First-principles data

With LAK on r2SCAN geometries, we obtain for a Zn atom (bonded to 4 O; 3.31 Å from the defect) at an O vacancy holding one H (charge -1; as H on metal; the missing O was bonded to 2 In, 1 Ga and 1 Zn; nearest metals In at 2.1 Å, Ga at 2.1 Å, Zn at 2.2 Å, In at 2.3 Å and Zn at 3.3 Å) in amorphous InGaZnO₄ (remark: such values missed their lab check; a learned potential made the glass; it may ionize in a larger cell; metals trap two of the electrons, and in HSE06 such forms are almost never as stable as charge +1; the sign means little, as η is near 1) a ⁶⁷Zn C_Q of -17.5 MHz.